Q: What does DFT-r2SCAN give for CaCoNi (Imma)?
A: The bulk resistivity times mean free path along the axis where the product is largest is 19.5 ×10⁻¹⁶ Ω m² and the current spin polarisation P is 27 %.

Task: estimate the DFT-r2SCAN result for Sr2AuAl7 (P-4m2).
Answer: bulk resistivity times mean free path along the axis where the product is largest 103 ×10⁻¹⁶ Ω m²

Task: estimate the DFT-r2SCAN result for La2Au2Zn15 (R-3m).
Answer: bulk resistivity times mean free path along the axis where the product is largest 22.1 ×10⁻¹⁶ Ω m²

Q: What does DFT-r2SCAN give for CoFe₅Ge₆ (#10)?
A: The bulk resistivity times mean free path along the axis where the product is largest is 32.8 ×10⁻¹⁶ Ω m².

Task: estimate the DFT-r2SCAN result for Mg₁₁Sr (#141).
Answer: bulk resistivity times mean free path along the axis where the product is largest 32.2 ×10⁻¹⁶ Ω m²

Q: What does DFT-r2SCAN give for CoNb₂Ti₂ (#139)?
A: The bulk resistivity times mean free path along the axis where the product is largest is 31.9 ×10⁻¹⁶ Ω m².

Q: What does DFT-r2SCAN give for Ga₂Co₂La₃ (#71)?
A: The bulk resistivity times mean free path along the axis where the product is largest is 42.9 ×10⁻¹⁶ Ω m².

Q: What does DFT-r2SCAN give for Cu₂CoSc₈ (#12)?
A: The bulk resistivity times mean free path along the axis where the product is largest is 58.5 ×10⁻¹⁶ Ω m² and the current spin polarisation P is 50 %.

Q: What does DFT-r2SCAN give for Pt₂Sc₃Y (#26)?
A: The bulk resistivity times mean free path along the axis where the product is largest is 36.4 ×10⁻¹⁶ Ω m².

Task: estimate the DFT-r2SCAN result for AuAg₄La₅ (#123).
Answer: bulk resistivity times mean free path along the axis where the product is largest 15.3 ×10⁻¹⁶ Ω m²

Q: What does DFT-r2SCAN give for Pt₃TiY₂Ge₄ (#115)?
A: The bulk resistivity times mean free path along the axis where the product is largest is 113 ×10⁻¹⁶ Ω m².

Q: What does DFT-r2SCAN give for Y2RhAu (P4/mmm)?
A: The bulk resistivity times mean free path along the axis where the product is largest is 9.85 ×10⁻¹⁶ Ω m².

Q: What does DFT-r2SCAN give for AlIn₄Zr₅ (#123)?
A: The bulk resistivity times mean free path along the axis where the product is largest is 51.4 ×10⁻¹⁶ Ω m².

Task: estimate the DFT-r2SCAN result for LaMgSi3 (Cmcm).
Answer: bulk resistivity times mean free path along the axis where the product is largest 26.5 ×10⁻¹⁶ Ω m²

Q: What does DFT-r2SCAN give for Zn₂Hf₈C₃N₃ (#164)?
A: The bulk resistivity times mean free path along the axis where the product is largest is 155 ×10⁻¹⁶ Ω m².

Q: What does DFT-r2SCAN give for Mn5Rh6Sn (Immm)?
A: The bulk resistivity times mean free path along the axis where the product is largest is 47.0 ×10⁻¹⁶ Ω m².

Task: estimate the r²SCAN+rVV10 result for Bi₃Sr₅Ba₂P₂ (#139).
Answer: bulk resistivity times mean free path along the axis where the product is largest 173 ×10⁻¹⁶ Ω m²

Q: What does DFT-r2SCAN give for SnPt₁₄Pd (#38)?
A: The bulk resistivity times mean free path along the axis where the product is largest is 17.5 ×10⁻¹⁶ Ω m².

Q: What does DFT-r2SCAN give for CaPtAl11 (C2/m)?
A: The bulk resistivity times mean free path along the axis where the product is largest is 16.0 ×10⁻¹⁶ Ω m².

Task: estimate the DFT-r2SCAN result for YRhGe2 (R-3m).
Answer: bulk resistivity times mean free path along the axis where the product is largest 18.2 ×10⁻¹⁶ Ω m²

Task: estimate the r²SCAN+rVV10 result for AuPtBaSb₂ (#11).
Answer: bulk resistivity times mean free path along the axis where the product is largest 41.4 ×10⁻¹⁶ Ω m²

Task: estimate the DFT-r2SCAN result for SnAu₃Mg₂ (#123).
Answer: bulk resistivity times mean free path along the axis where the product is largest 18.9 ×10⁻¹⁶ Ω m²

Q: What does r²SCAN+rVV10 give for RhTiTe4 (C2/m)?
A: The bulk resistivity times mean free path along the axis where the product is largest is 165 ×10⁻¹⁶ Ω m².

Q: What does DFT-r2SCAN give for PtNiFeTa (#47)?
A: The bulk resistivity times mean free path along the axis where the product is largest is 25.1 ×10⁻¹⁶ Ω m².

Q: What does DFT-r2SCAN give for ZnCo₂Ti₃ (#123)?
A: The bulk resistivity times mean free path along the axis where the product is largest is 166 ×10⁻¹⁶ Ω m².

Task: estimate the DFT-r2SCAN result for Co₈Mg (#139).
Answer: bulk resistivity times mean free path along the axis where the product is largest 13.8 ×10⁻¹⁶ Ω m² and current spin polarisation P 61 %

Task: estimate the DFT-r2SCAN result for AlAuMn (#194).
Answer: bulk resistivity times mean free path along the axis where the product is largest 27.3 ×10⁻¹⁶ Ω m²

Task: estimate the r²SCAN+U result for RuCu₂Ba₃O₉ (#12).
Answer: bulk resistivity times mean free path along the axis where the product is largest 677 ×10⁻¹⁶ Ω m²

Q: What does DFT-r2SCAN give for InNb₄C₂N (#187)?
A: The bulk resistivity times mean free path along the axis where the product is largest is 31.2 ×10⁻¹⁶ Ω m².

Q: What does DFT-r2SCAN give for Ir8In (I4/mmm)?
A: The bulk resistivity times mean free path along the axis where the product is largest is 10.6 ×10⁻¹⁶ Ω m².

Q: What does DFT-r2SCAN give for AlInCa₄ (#15)?
A: The bulk resistivity times mean free path along the axis where the product is largest is 303 ×10⁻¹⁶ Ω m².

Q: What does DFT-r2SCAN give for SrPdAuAl2 (P4/nmm)?
A: The bulk resistivity times mean free path along the axis where the product is largest is 20.4 ×10⁻¹⁶ Ω m².